First-principles data

the reaction Al(dmap)Cl* → Al(dmap)* + Cl* on Al-terminated NiAl(100), dmap: 1-dimethylamino-2-propoxide / harmonic transition-state theory on r2SCAN+rVV10//rev-vdW-DF2 (remark: the same calculation in rev-vdW-DF2 missed its lab check on barriers) / log10 of the forward rate constant in s⁻¹ (200 °C): 11.3 / log10 of the forward rate constant in s⁻¹ (300 °C): 11.5 / log10 of the forward rate constant in s⁻¹ (400 °C): 11.7 / log10 of the backward rate constant in s⁻¹ (300 °C, per site at unit coverages): 9.4
amorphous HfO$_2$ with 6.7 OH groups/nm², C atom (in C2H5Zn; bonded to 2 H, C and Zn) of the adsorbed product of the step O-H* + ZnEt2 → O-ZnEt* + C2H6, coverage 0.84 per nm² / PBEsol ΔSCF on r2SCAN+rVV10 geometries (remark: not checked against measurements; one small patch, and a learned potential made the glass; the product may have lower forms) / core-level C 1s binding-energy shift (relative to C bonded to 2 H, C and Zn in gaseous ZnEt2): -1.16 eV
rutile germanium dioxide (space group P4$_2$/mnm), Cd$_{Ge}$, charge 0, spin 1, about D2h symmetry, nucleus: Ge with 6 O at 1.87 to 1.89 Å, 3.46 Å from the atom with the most spin, mean of 4 alike / PBEsol on HSE06 geometries (remark: not a gapped ground state in this method; the isotropic part lacks core polarization) / isotropic ⁷³Ge hyperfine coupling a: 1.44 MHz / axial ⁷³Ge hyperfine coupling b (A∥ = a + 2b): -0.08 MHz
amorphous In-Ga oxide (In:Ga = 2:1), metal atom (of those within 4 Å) whose 1s level changes most at interstitial H (charge +1) / HSE06 on r2SCAN geometries (remark: such values missed their lab check, which had only other elements; a learned potential made the glass; some sites include a lasting rearrangement of the glass) / size of the quadrupole coupling C_Q of ¹¹⁵In (mean over 19 sites where that is In): 227 MHz / size of the quadrupole coupling C_Q of ¹¹⁵In (lowest of 19 sites where that is In): 56 MHz / size of the quadrupole coupling C_Q of ¹¹⁵In (highest of 19 sites where that is In): 380 MHz / scatter (1σ) of the size of the quadrupole coupling C_Q of ¹¹⁵In (over 19 sites where that is In): 90 MHz / size of the quadrupole coupling C_Q of ¹¹⁵In (mean over the 5 sites where it's bonded to 5 O): 281 MHz / size of the quadrupole coupling C_Q of ¹¹⁵In (mean over the 14 sites where it's bonded to 6 O): 208 MHz